spinel magnesium cobaltite, temperature: 300
functional: DFT-PBEsol
phonon thermal conductivity κ_ph in the best heat-conducting direction at room temperature (Boltzmann transport, PBEsol functional): 50.76 W/m-K
PBEsol-BTE mean phonon thermal conductivity at room temperature neglecting phonon-isotope scattering: 51.61 W/m-K
proportion of heat-carrying phonon scattering caused by 4-phonon interactions at room temperature (Peierls-Boltzmann equation, DFT-PBEsol): 2.4 %
phonon mean free path at 50% cumulative lattice thermal conductivity at room temperature (BTE, PBEsol): 189.2 nm
lattice thermal conductivity along the a axis at room temperature from the Boltzmann transport equation with the PBEsol functional: 50.76 W/m-K
lattice thermal conductivity along the b axis at room temperature from the Boltzmann transport equation with PBEsol: 50.76 W/m-K

CdSbAs (Pna21, orthorhombic), temperature: 300
functional: DFT-PBEsol
phonon thermal conductivity κ_ph in the best heat-conducting direction at room temperature (Boltzmann transport, PBEsol functional): 2.93 W/m-K
PBEsol-BTE mean phonon thermal conductivity at room temperature neglecting phonon-isotope scattering: 2.77 W/m-K
proportion of heat-carrying phonon scattering caused by 4-phonon interactions at room temperature (Peierls-Boltzmann equation, DFT-PBEsol): 13.8 %
phonon mean free path at 50% cumulative lattice thermal conductivity at room temperature (BTE, PBEsol): 124.3 nm
lattice thermal conductivity along the a axis at room temperature from the Boltzmann transport equation with the PBEsol functional: 2.75 W/m-K
lattice thermal conductivity along the b axis at room temperature from the Boltzmann transport equation with PBEsol: 2.60 W/m-K

TlPbTa3TeO10F2 (P212121, orthorhombic), temperature: 300
functional: DFT-PBEsol
phonon thermal conductivity κ_ph in the best heat-conducting direction at room temperature (Boltzmann transport, PBEsol functional): 0.77 W/m-K
PBEsol-BTE mean phonon thermal conductivity at room temperature neglecting phonon-isotope scattering: 0.70 W/m-K
proportion of heat-carrying phonon scattering caused by 4-phonon interactions at room temperature (Peierls-Boltzmann equation, DFT-PBEsol): 14.1 %
phonon mean free path at 50% cumulative lattice thermal conductivity at room temperature (BTE, PBEsol): 0.6 nm
lattice thermal conductivity along the a axis at room temperature from the Boltzmann transport equation with the PBEsol functional: 0.61 W/m-K
lattice thermal conductivity along the b axis at room temperature from the Boltzmann transport equation with PBEsol: 0.71 W/m-K

NaAlSn5 (P1, triclinic), temperature: 300
functional: DFT-PBEsol
phonon thermal conductivity κ_ph in the best heat-conducting direction at room temperature (Boltzmann transport, PBEsol functional): 1.01 W/m-K
PBEsol-BTE mean phonon thermal conductivity at room temperature neglecting phonon-isotope scattering: 0.87 W/m-K
proportion of heat-carrying phonon scattering caused by 4-phonon interactions at room temperature (Peierls-Boltzmann equation, DFT-PBEsol): 23.4 %
phonon mean free path at 50% cumulative lattice thermal conductivity at room temperature (BTE, PBEsol): 58.2 nm
lattice thermal conductivity along the a axis at room temperature from the Boltzmann transport equation with the PBEsol functional: 0.82 W/m-K
lattice thermal conductivity along the b axis at room temperature from the Boltzmann transport equation with PBEsol: 0.95 W/m-K

Cu4TiSe4 (P-43m, cubic), temperature: 300
functional: DFT-PBEsol
phonon thermal conductivity κ_ph in the best heat-conducting direction at room temperature (Boltzmann transport, PBEsol functional): 4.00 W/m-K
PBEsol-BTE mean phonon thermal conductivity at room temperature neglecting phonon-isotope scattering: 4.02 W/m-K
proportion of heat-carrying phonon scattering caused by 4-phonon interactions at room temperature (Peierls-Boltzmann equation, DFT-PBEsol): 16.4 %
phonon mean free path at 50% cumulative lattice thermal conductivity at room temperature (BTE, PBEsol): 118.9 nm
lattice thermal conductivity along the a axis at room temperature from the Boltzmann transport equation with the PBEsol functional: 4.00 W/m-K
lattice thermal conductivity along the b axis at room temperature from the Boltzmann transport equation with PBEsol: 4.00 W/m-K

Ru3IrSb9Te3 (R3, rhombohedral), temperature: 300, grain: 50
functional: DFT-PBEsol
phonon thermal conductivity κ_ph in the best heat-conducting direction at room temperature (Boltzmann transport, PBEsol functional): 12.56 W/m-K
PBEsol-BTE mean phonon thermal conductivity at room temperature neglecting phonon-isotope scattering: 12.53 W/m-K
proportion of heat-carrying phonon scattering caused by 4-phonon interactions at room temperature (Peierls-Boltzmann equation, DFT-PBEsol): 3.0 %
phonon mean free path at 50% cumulative lattice thermal conductivity at room temperature (BTE, PBEsol): 215.8 nm
lattice thermal conductivity along the a axis at room temperature from the Boltzmann transport equation with the PBEsol functional: 12.15 W/m-K
lattice thermal conductivity along the b axis at room temperature from the Boltzmann transport equation with PBEsol: 12.15 W/m-K

Ga3Rh5O12 (R3), temperature: 300
functional: DFT-PBEsol
phonon thermal conductivity κ_ph in the best heat-conducting direction at room temperature (Boltzmann transport, PBEsol functional): 24.49 W/m-K
PBEsol-BTE mean phonon thermal conductivity at room temperature neglecting phonon-isotope scattering: 24.59 W/m-K
proportion of heat-carrying phonon scattering caused by 4-phonon interactions at room temperature (Peierls-Boltzmann equation, DFT-PBEsol): 3.5 %
phonon mean free path at 50% cumulative lattice thermal conductivity at room temperature (BTE, PBEsol): 130.6 nm
lattice thermal conductivity along the a axis at room temperature from the Boltzmann transport equation with the PBEsol functional: 24.49 W/m-K
lattice thermal conductivity along the b axis at room temperature from the Boltzmann transport equation with PBEsol: 24.49 W/m-K